With r2SCAN+rVV10, we obtain for NiPt3O8 (R-3m) a distance to the next valence band of 0.22 eV.
Calculations on LiY3SiS7 (P63) with r2SCAN with spin–orbit coupling yield a valence spin splitting of 40 meV and a conduction spin splitting of 0.00 meV.
Calculations on MoRhPd2 (R3m) with r²SCAN yield an electrons per atom (filled shells, Mo 4d) of 5.1, a band centre from the Fermi level (filled shells, Mo 4d) of -2.95 eV, an electrons per atom (filled shells, Rh 4d) of 8.1, a band centre from the Fermi level (filled shells, Rh 4d) of -2.95 eV, an electrons per atom (filled shells, Pd 4d) of 9.3 and a band centre from the Fermi level (filled shells, Pd 4d) of -2.88 eV.
Calculations on Hg11Ga4As4Br16 (C2/m) with r2SCAN+rVV10 yield a mean Bader charge (Hg) of 0.28 e, a mean Bader charge (Ga) of 1.39 e, a mean Bader charge (As) of -0.04 e and a mean Bader charge (Br) of -0.53 e.